## MnSe2O5 (space group C2/c), neutral Se interstitial, 32-atom cell
PBEsol+DMFT results
maximum long-time d-shell magnetic moment in the paramagnetic phase: 4.868 μ_B
max. d-shell μ_inst: 4.881 μ_B

## Sc3RuPt2 (space group P4/mmm, tetragonal)
hybrid DFT (HSE06) results
density of states within about 0.2 eV of the Fermi energy: 0.305 states/eV per atom

## U2TlSe6(100) surface (space group Immm, orthorhombic), 3.9 Å thick film
DFT (PBEsol) results
average nearest-neighbor distance: 2.873 Å
film thickness measured between the outermost atomic centers: 3.901 Å
min. internuclear distance: 2.739 Å

## Ag3Br5 (space group C2/m, monoclinic)
hybrid DFT (HSE06) results
calculated band gap E_g: 0.00 eV

## Cd2Zn3S5 (space group C2), (100) surface, 8.8 Å film
hybrid DFT (HSE06) results
surface energy: 0.86 J/m²

## ordered Ga0.4Al0.6 (space group R-3m, rhombohedral), Pb-for-Al substitution (next to 6 Al and 6 Ga), site fraction 1/21
DFT (LDA) results
density of states within about 0.4 eV of the Fermi energy: 0.373 states/eV per atom

## BaRh2Sn (space group P63/mmc), (10-10) surface, 11.8 Å film
HISS results
remark: doubtful: it includes the strain energy of another functional's geometry
surface energy: 1.22 J/m²

## NiSbAs(010) surface (space group Pmn21, orthorhombic), 9.8 Å thick film
WC results
remark: doubtful: it includes the strain energy of another functional's geometry
surface energy: 1.21 J/m²

## Al6BP7 (space group R3m, rhombohedral), neutral P vacancy defect (site 4 of 7), 56-atom host supercell
hybrid DFT (HSE06) results
remark: doubtful
calculated largest energy gap near the Fermi level: 0.674 eV
net spin magnetic moment per cell: 0.500 μ_B
maximum spin magnetic moment on a single atom: 0.048 μ_B

## half-Heusler VRuSb(110) surface, 6.3 Å thick film
hybrid DFT (HSE06) results
calculated band gap E_g: 0.17 eV

## Sc4Ru3Si(110) surface (space group P4/mmm, tetragonal), 4.6 Å thick film
hybrid DFT (HSE06) results
calculated band gap E_g: 0.00 eV

## Hf3Zr2Se6Te4 (space group P3m1), neutral Se vacancy (site 1 of 6), 45-atom cell
HSEsol results
density of states within about 0.4 eV of the Fermi energy: 0.262 states/eV per atom

## Sn2S3, neutral Sn antisite on the S site (3-fold site) in a sheet, 30-atom host supercell
HISS results
remark: doubtful
calculated largest energy gap near the Fermi level: 0.636 eV
calculated highest occupied to lowest unoccupied eigenvalue gap: 0.636 eV

## ordered AlP0.5As0.25Sb0.25 (space group Amm2, orthorhombic), Se-for-As substitution, site fraction 1/6
DFT (PBEsol) results
remark: doubtful
substitutional energy: 0.07 eV

## FrMnSb (space group P4/nmm, tetragonal), neutral Fr interstitial, 24-atom cell, chemical potentials of the pure elements
DFT (r2SCAN) results
defect formation energy: 3.24 eV

## SrLa2S2F4(100) surface (space group I4/mmm, tetragonal), 4.0 Å thick film
DFT (r2SCAN) results
surface energy: 0.58 J/m²

## MgIn2(10-10) surface (space group P-62m, hexagonal), 19.4 Å thick film
DFT (PBEsol) results
work function: 3.74 eV

## La2AgIn3(11-20) surface (space group P3m1, trigonal), 4.9 Å thick film
DFT (r2SCAN) results
density of states within about 0.2 eV of the Fermi energy: 1.006 states/eV per atom

## ZrCo4Cu (space group F-43m), Cd substituting for Cu, 1 in 4
DFT (PBEsol) results
density of states within about 0.4 eV of the Fermi energy: 1.224 states/eV per atom
spin polarization around the Fermi energy: -53.16 %
net spin magnetic moment per cell: 15.44 μ_B
maximum spin magnetic moment on a single atom: 1.116 μ_B

## Mg3AuN (space group Pm-3m), Se substituting for N, 1 in 8
DFT (r2SCAN) results
density of states within about 0.4 eV of the Fermi energy: 0.301 states/eV per atom

## Ru3GeSi2(110) surface (space group P4/mmm, tetragonal), 4.2 Å thick film
DFT (r2SCAN) results
surface energy: 1.73 J/m²

## Si6C (space group R3m, rhombohedral), neutral C antisite on the Si site (site 5 of 12), 42-atom host supercell
GFN1-xTB (tight binding) results
density of states within about 0.4 eV of the Fermi energy: 0.097 states/eV per atom

## ordered Cd0.5Hg0.5Te (space group P3m1, trigonal), Zn-for-Hg substitution (site 2 of 2), site fraction 1/8
WC results
remark: doubtful: it includes the strain energy of another functional's geometry
substitutional energy: -0.24 eV

## Sr2Zn3Ga5 (space group P-4m2, tetragonal), neutral Sr vacancy defect, 30-atom host supercell
DFT (PBEsol) results
density of states within about 0.4 eV of the Fermi energy: 0.366 states/eV per atom